DFT results

r2SCAN gives the Σ59 (553)[1-10] symmetric tilt grain boundary in rock-salt TiN (remark: not checked against measurements) a work of separation of 3.44 J/m².